{"formula": "CsBiSSe", "sg": "R3m", "xc": "MACE-MPA-0 (machine-learned potential)", "isotropic shear modulus μ (Hill approximation) [GPa]": 16.98, "Young's modulus E in the Hill approximation [GPa]": 43.42, "elastic stiffness c11 [GPa]": 54.94, "elastic stiffness c12 [GPa]": 17.15, "elastic stiffness c13 [GPa]": 22.44, "elastic stiffness c33 [GPa]": 61.38}